Calculated properties

| Formula | System | Theory | Remark | Result |
|---|---|---|---|---|
| gaseous AgF2 | name: silver difluoride | B2GP-PLYP-D3(BJ)//ωB97X-D3(BJ) | not checked against measurements | vertical first electron affinity 4.44 eV; adiabatic electron affinity 4.64 eV; vertical detachment energy of the anion 4.97 eV |
| gaseous Rh(CO)2 | name: dicarbonylrhodium | ωB97M-V//ωB97X-D3(BJ) | not checked against measurements | vertical first electron affinity 1.29 eV |
| gaseous Mo(MeCp)(CO)2 | name: dicarbonyl(methylcyclopentadienyl)molybdenum | B2GP-PLYP-D3(BJ)//ωB97X-D3(BJ) | not checked against measurements | vertical first electron affinity 1.61 eV; adiabatic electron affinity 1.85 eV |
| gaseous CuCl(py) | name: chloro(pyridine)copper | PBE0-D3(BJ)//ωB97X-D3(BJ) | not checked against measurements | vertical first electron affinity 0.60 eV; adiabatic electron affinity 0.88 eV; vertical detachment energy of the anion 0.98 eV |
| gaseous CrO2Cl | name: chlorodioxochromium | ωB97M-V//ωB97X-D3(BJ) | not checked against measurements; the double hybrid and the other functionals disagree | vertical first electron affinity 3.20 eV; adiabatic electron affinity 3.62 eV |
| gaseous SnH2I | name: dihydridoiodotin | ωB97M-V//ωB97X-D3(BJ) | not checked against measurements; probably a little low, as the bonds to iodine come out too short | vertical first electron affinity 1.93 eV; vertical detachment energy of the anion 3.08 eV |
| gaseous Ti(SH)2 | name: bis(sulfanyl)titanium | CCSD(T)//ωB97X-D3(BJ) | not checked against measurements; spin-contaminated | vertical first electron affinity 1.23 eV |
| gaseous LuBr | name: lutetium monobromide | PBE0-D3(BJ)//ωB97X-D3(BJ) | not checked against measurements; includes a large, rough spin-orbit shift | vertical first electron affinity 0.46 eV |
| gaseous HfHCl | name: chlorohydridohafnium | B2GP-PLYP-D3(BJ)//ωB97X-D3(BJ) | not checked against measurements; spin-contaminated | vertical first electron affinity 0.75 eV |
| gaseous RuH | name: ruthenium monohydride | PBE0-D3(BJ)//ωB97X-D3(BJ) | not checked against measurements | vertical first electron affinity 0.59 eV; adiabatic electron affinity 0.60 eV; vertical detachment energy of the anion 0.59 eV |
| gaseous OsO3F2 | name: difluorotrioxoosmium | PBE0-D3(BJ)//ωB97X-D3(BJ) | not checked against measurements | vertical first electron affinity 3.74 eV; adiabatic electron affinity 4.00 eV |
| gaseous Ni(CO)2(PH3) | name: dicarbonyl(phosphine)nickel | B2GP-PLYP-D3(BJ)//ωB97X-D3(BJ) | not checked against measurements; the double hybrid and the other functionals disagree; spin-contaminated | vertical first electron affinity -0.93 eV |
| gaseous Co(EtCp)2 | name: bis(ethylcyclopentadienyl)cobalt | PBE0-D3(BJ)//ωB97X-D3(BJ) | not checked against measurements | vertical first electron affinity 0.26 eV; adiabatic electron affinity 0.71 eV; vertical detachment energy of the anion 0.84 eV |
| gaseous Mn(EtCp)2 | name: bis(ethylcyclopentadienyl)manganese | r²SCAN-D4//ωB97X-D3(BJ) | not checked against measurements; a ground state's spin is unsure | vertical first electron affinity 0.42 eV |
| gaseous Ni(CO)(N2) | name: carbonyl(dinitrogen)nickel | CCSD(T)//ωB97X-D3(BJ) | not checked against measurements; spin-contaminated | vertical first electron affinity -0.12 eV; adiabatic electron affinity 0.14 eV; vertical detachment energy of the anion 0.20 eV |
| gaseous GeFI3 | name: fluorotriiodogermane | ωB97M-V//ωB97X-D3(BJ) | not checked against measurements; probably a little low, as the bonds to iodine come out too short | vertical first electron affinity 1.46 eV; vertical detachment energy of the anion 3.19 eV |
| gaseous CrI2 | name: chromium diiodide | CCSD(T)//ωB97X-D3(BJ) | not checked against measurements; probably a little low, as the bonds to iodine come out too short | vertical first electron affinity 2.62 eV; vertical detachment energy of the anion 3.04 eV |
| gaseous RuEt(CO)2 | name: dicarbonyl(ethyl)ruthenium | ωB97M-V//ωB97X-D3(BJ) | not checked against measurements; unsure, as CCSD(T) disagrees | vertical first electron affinity 1.35 eV; adiabatic electron affinity 1.50 eV |
| gaseous RuI(CO)3 | name: tricarbonyliodoruthenium | CCSD(T)//ωB97X-D3(BJ) | not checked against measurements; probably a little low, as the bonds to iodine come out too short | vertical first electron affinity 2.75 eV; vertical detachment energy of the anion 3.72 eV |
| gaseous PdI2 | name: palladium diiodide | PBE0-D3(BJ)//ωB97X-D3(BJ) | not checked against measurements; probably a little low, as the bonds to iodine come out too short | vertical first electron affinity 2.48 eV; vertical detachment energy of the anion 3.95 eV |
| gaseous SnBrI | name: bromoiodotin | PBE0-D3(BJ)//ωB97X-D3(BJ) | not checked against measurements; probably a little low, as the bonds to iodine come out too short | vertical first electron affinity 1.57 eV; vertical detachment energy of the anion 1.87 eV |
| gaseous IrO3 | name: iridium trioxide | B2GP-PLYP-D3(BJ)//ωB97X-D3(BJ) | not checked against measurements; spin-contaminated | vertical first electron affinity 3.47 eV; adiabatic electron affinity 3.81 eV |
| gaseous IrHCl | name: chlorohydridoiridium | r²SCAN-D4//ωB97X-D3(BJ) | not checked against measurements; not a one-electron transition, so may not be a spectrum's first strong band | vertical first electron affinity 1.79 eV |
| gaseous CoCl2Br | name: bromodichlorocobalt | CCSD(T)//ωB97X-D3(BJ) | not checked against measurements; not a one-electron transition, so may not be a spectrum's first strong band | vertical first electron affinity 4.12 eV; vertical detachment energy of the anion 4.84 eV |
| gaseous RhI(CO)2 | name: dicarbonyliodorhodium | CCSD(T)//ωB97X-D3(BJ) | not checked against measurements; probably a little low, as the bonds to iodine come out too short | vertical first electron affinity 1.92 eV; vertical detachment energy of the anion 2.81 eV |
| gaseous (COF)2 | name: oxalyl fluoride | PBE0-D3(BJ)//ωB97X-D3(BJ) | not checked against measurements | vertical first electron affinity 0.98 eV; vertical detachment energy of the anion 2.24 eV |
| gaseous Fe(OAc)2 | name: bis(acetato)iron | B2GP-PLYP-D3(BJ)//ωB97X-D3(BJ) | not checked against measurements; spin-contaminated; an electronic state is unsure | vertical first electron affinity -0.23 eV |
| gaseous SiFBrI2 | name: bromofluorodiiodosilane | B2GP-PLYP-D3(BJ)//ωB97X-D3(BJ) | not checked against measurements | vertical first electron affinity 0.20 eV; adiabatic electron affinity 1.46 eV; vertical detachment energy of the anion 2.65 eV |
| gaseous FeF2 | name: iron difluoride | CCSD(T)//ωB97X-D3(BJ) | not checked against measurements; spin-contaminated | vertical first electron affinity 1.35 eV; adiabatic electron affinity 1.36 eV; vertical detachment energy of the anion 1.46 eV |
| gaseous GeBrI3 | name: bromotriiodogermane | ωB97M-V//ωB97X-D3(BJ) | not checked against measurements; probably a little low, as the bonds to iodine come out too short | vertical first electron affinity 1.68 eV; vertical detachment energy of the anion 3.09 eV |
| gaseous RuO2I2 | name: diiododioxoruthenium | r²SCAN-D4//ωB97X-D3(BJ) | not checked against measurements; probably a little low, as the bonds to iodine come out too short | vertical first electron affinity 2.59 eV; vertical detachment energy of the anion 3.16 eV |
| gaseous RhI4 | name: rhodium tetraiodide | CCSD(T)//ωB97X-D3(BJ) | not checked against measurements; probably a little low, as the bonds to iodine come out too short | vertical first electron affinity 3.78 eV |